DFT results

α-quartz SiO$_{2}$ in P3$_{2}$21, #154, nearest-neighbor S$_{O}$–Mg$_{Si}$ pair, charge state +2, C1 symmetry / RPBE at r2SCAN's lattice / ⟨d(S–O)⟩ over 2 O neighbors of the defect S 1.633 angstrom
unsupported 6-cation-layer (001) slab cleaved from ferroelectric o-HfO$_{2}$ (Pca21), polar axis c, each side gains 2 H$_{2}$O for every 26 Å² cell, face names follow the film's polarization when cut / r2SCAN+rVV10 (remark: not checked against measurements; the film left that phase as it relaxed, and what it became depends on the search) / cation-plane spacing d(1–2), numbered inwards from the face at the positive end of the polarisation 2.765 angstrom / cation-plane spacing d(2–3), numbered inwards from the face at the positive end of the polarisation 2.326 angstrom / cation-plane spacing d(3–4), numbered inwards from the face at the positive end of the polarisation 2.807 angstrom / cation-plane spacing d(4–5), numbered inwards from the face at the positive end of the polarisation 2.321 angstrom / cation-plane spacing d(5–6), numbered inwards from the face at the positive end of the polarisation 2.777 angstrom